copper (Cu) (space group Fm-3m), pair of substitutional cobalt (replacing copper) and interstitial hydrogen atoms, 108-site supercell, 3.15 Å apart, sharing 3 host neighbours, H beside 6 Cu
functional: r2SCAN
nearest H–Cu separation: 1.81 Å